First-principles data

Compound & Symmetry & Functional & Volume [Å3/atom] \\
\hline
Mn₄CoB₂P & I4/mcm, #140 & PBE & 9.8 \\
RhCo & R3̄m, #166 & PBE & 12.8 \\